MoSiC<sub>2</sub> [P-4m2, No. 115], Si<sub>Mo</sub><sup>0</sup> defect, supercell of 32 atoms
functional: DFT-PBEsol
mean outward displacement of first-shell atoms from the defect site: -0.109 Å
maximum host-atom displacement: 0.117 Å

Ge<sub>5</sub>SiN<sub>8</sub> [Pm, No. 6], Ga<sub>Ge</sub> defect (site 1 of 5), 1 in every 10 substituted
functional: DFT-PBE
ΔE<sub>sub</sub>: 0.75 eV

Al<sub>2</sub>Pd<sub>3</sub> [I4/mmm, No. 139]
functional: DFT (r2SCAN)
density of states within about 0.2 eV of the Fermi energy: 0.313 states/eV per atom

B2 VMn, Va<sub>Mn</sub><sup>0</sup> defect, 32-atom host supercell, Mn-rich regime
functional: DFT-PBEsol
remark: doubtful: it includes the strain energy of another functional's geometry
E<sub>form</sub>: 2.56 eV

chalcopyrite AgAlS<sub>2</sub>(110), 4.0 Å slab
functional: PBEsol+D3(BJ)
remark: doubtful: it includes the strain energy of another functional's geometry
surface energy σ: 0.70 J/m2

GeSb<sub>2</sub>Te<sub>4</sub> [R3m, No. 160], two-dimensional (2D) nanosheet, number of layers: 1
functional: DFT (LDA)
energy of cleavage: 0.34 J/m2

Mg<sub>3</sub>ZnO<sub>4</sub> [Pm-3m, No. 221], v<sub>Mg</sub><sup>0</sup> defect, supercell of 32 atoms
functional: mBJ
maximum spin magnetic moment on a single atom: 0.187 μB

MgCdAl<sub>2</sub>In<sub>2</sub>S<sub>8</sub> [Imm2, No. 44]
functional: PET-OMAD-S (machine-learned potential)
Voigt–Reuss–Hill shear modulus: 26.68 GPa
E<sub>Hill</sub>: 71.42 GPa
maximum phonon frequency at Γ (simulation cell): 383.8 cm⁻¹
mixing enthalpy with respect to F-43m MgCdIn<sub>4</sub>S<sub>8</sub> and F-43m MgCdAl<sub>4</sub>S<sub>8</sub>: 13.82 meV atom⁻¹
Poisson's ratio (Hill): 0.339
polycrystalline longitudinal sound velocity: 5.309 km/s

monoclinic LuNbS6 [Pm, No. 6], sheet, layer count 1
functional: hybrid DFT (HSE06)
computed bandgap: 0.00 eV

In2C3N6 [R-3c]
functional: PET-MAD-S 1.6 (machine-learned potential)
formation energy: -0.10 eV/atom

LaSiGeTaO8 [I-4m2], (100) surface, 6.9 Å film
functional: HSE06@PBE
computed minimum direct energy gap: 4.891 eV

RbAuBr<sub>3</sub>(010) [C2/m, No. 12], 11.2 Å slab
functional: DFT-PBE
E<sub>vac</sub> − E<sub>CBM</sub>: 5.36 eV

Sc4AlN5 [C2/m], (100) surface, 13.5 Å film
functional: DFT-PBEsol
vacuum work function: 3.25 eV

NbSi<sub>3</sub>C<sub>4</sub>(11-20) [P3m1, No. 156], 6.3 Å slab
functional: DFT-PBEsol
ionization potential (IP): 4.52 eV

RbAsF6 [R-3], (11-20) surface, 3.8 Å film
functional: HSE06@PBE
computed bandgap: 8.33 eV

Ta<sub>2</sub>VCN<sub>2</sub> [Amm2, No. 38]
functional: DFT (LDA)
cell length a: 2.866 Å
cell parameter along the b axis: 8.923 Å
length of lattice vector c: 5.047 Å
theoretical density: 11.65 g/cc
mean nearest-neighbour (NN) spacing: 1.985 Å
smallest interatomic separation: 1.901 Å